Formula	Symmetry	Functional	Remark	net spin moment [μB/atom]
KCu6Se6	Fmmm	DFT (r2SCAN)	-	0.00
Sc2GaF9	P-3m1	DFT (r2SCAN)	-	0.00
CaSiP	P-6m2	DFT (PBE)	-	0.00
KCu4P2	R-3m	r2SCAN+rVV10	-	0.00
Rb7Au3W2O8	P-3m1	r2SCAN+rVV10	-	0.00
CdMoTeO6	P-421m	r2SCAN+D4	-	0.00
CaAs	P63/mmc	r2SCAN+rVV10	-	0.00
La2AcTl	P42/mmc	r2SCAN+rVV10	the magnetic order is undecided	0.22
ThFe3Co2	P6/mmm	DFT (PBE)	-	1.55
BaHSCl	C2/m	rev-vdW-DF2	-	0.00
bromine azide	Pmc21	r2SCAN+D4	-	0.00
CdAs	Pbca	r2SCAN+D4	-	0.00